Calculations on NbWO$_4$ (space group I4$_1$md, no. 109) with TM yield an electronic DOS in a window of about ±0.4 eV centered on the Fermi energy of 0.326 states/eV per atom.